DFT results

According to LAK on r2SCAN geometries, an O atom (bonded to 1 In, 1 Ga and 2 Zn at 1.90 to 2.29 Å) in amorphous InGaZnO4 of low density (4.75 g/cm³) (defect-free, quenched sample 8) (remark: such values missed their lab check; a learned potential made the glass) has a nuclear quadrupole coupling constant C_Q of ¹⁷O of -2.22 MHz.